Calculated properties

* the gas-phase ion-pair formation e⁻ + InCl(NMe2)2 → InCl(NMe2)⁻ + NMe2⁺ (rearranged) + e⁻: ωB97M-V//ωB97X-D3(BJ) (remark: not checked against measurements) thermodynamic threshold (T = 0 K) 5.43 eV
* gas-phase dissociative electron attachment e⁻ + HfCl3(OEt) → HfCl3⁻ + OEt: CCSD(T)//ωB97X-D3(BJ) (remark: not checked against measurements; a structure keeps a stray imaginary mode) thermodynamic threshold (T = 0 K) 4.02 eV
* gas-phase ion-pair formation e⁻ + MnCp(CO)2(NCMe) → Mn(CO)2(NCMe)⁺ (rearranged) + Cp⁻ + e⁻, NCMe: acetonitrile: B2GP-PLYP-D3(BJ)//ωB97X-D3(BJ) (remark: not checked against measurements; spin-contaminated) thermodynamic threshold (T = 0 K) 8.82 eV
* the gas-phase dissociative electron attachment e⁻ + AsMe2(NEt2) → AsMe(NEt2) + CH3⁻: ωB97M-V//ωB97X-D3(BJ) (remark: not checked against measurements) thermodynamic threshold (T = 0 K) 2.53 eV